1. Hf2Ti4In2C (I4/mmm), (101) surface, 9.8 Å film: HSE06 (remark: doubtful: it includes the strain energy of another functional's geometry) specific surface energy 1.7 J m⁻²
2. tetragonal Ga2Se2Te (I41md), Sn_Te center, substituted fraction x = 1/8: HSE06 (remark: doubtful: it includes the strain energy of another functional's geometry) substitutional energy 1.9 eV
3. monoclinic Ag2CuIn4 (C2/m), (0 0 1) face, 16.2 Å thick film: r²SCAN D(E) averaged from about 0.2 eV below to about 0.2 eV above EF 0.424 states/eV per atom
4. rhombohedral Ir2CoAl4 (R-3m): SevenNet-l3i5 (machine-learned potential) cell volume per atom 15 Å³/atom
5. orthorhombic Si2Se (Cmcm), sheet, 1-layer slab: HSE06 conduction band minimum below the vacuum level 4.4 eV
6. cubic MnRhTe (F-43m), (1 1 0) face, 6.4 Å thick film: HSE06 E_vac − EF 4.4 eV
7. tetragonal yttrium tetraboride (YB4) (P4/mbm), Zr_Y center, substituted fraction x = 1/8: optB88-vdW D(E) averaged from about 0.4 eV below to about 0.4 eV above EF 0.119 states/eV per atom
8. rhombohedral Y4Zn3Sn (R-3m), (10-10) face, 5.8 Å thick film: HSE06 calculated bandgap energy 0.0 eV